DFT results

Compound	Symmetry	Functional	Remark	Formation energy [eV/atom]
Al6 Cu1 Ir2 Pt3	Cmmm, No. 65	LAK	doubtful: it includes the strain energy of another functional's geometry	-0.87
Br2 Cl4 Ge3	P3̄m1, No. 164	rev-vdW-DF2	-	-0.88